First-principles data

## hydroxylated monoclinic ZrO2 (-111) surface with a bridging OH density of 4.5 nm⁻², tetrakis(dimethylamido)hafnium adsorbed on a full inhibitor layer of (dimethylamino)trimethylsilane (bound by SiMe3(NMe2) + H* → SiC3H9* + C2H7N; 3.0 per nm²), less one molecule per cell,, cell footprint 1.33 nm²
r²SCAN+rVV10 results
minimum Hf(molecule)–O(surface) distance: 2.37 Å
z(Hf, precursor) − z(top heavy atom, undisturbed layer): -0.1 Å
Bader charge of the adsorbate: 0.02 e

## amorphous Al2O3 with 7.2 OH per nm², HfCl4 adsorbed on a full inhibitor layer of bis(dimethylamino)dimethylsilane (bound by SiMe2(NMe2)2 + H* → SiC4H12N* + C2H7N; 1.8 per nm²), less one molecule per cell,, 1.11 nm² cell
r²SCAN+rVV10 results
remark: one patch of a glass that a learned potential made; the slab has a lower form
minimum Hf(molecule)–O(surface) distance: 2.21 Å
minimum Cl(molecule)–Al(surface) distance: 2.38 Å
z(Hf, precursor) − z(top heavy atom, undisturbed layer): -1.9 Å
Bader charge of the adsorbate: -0.19 e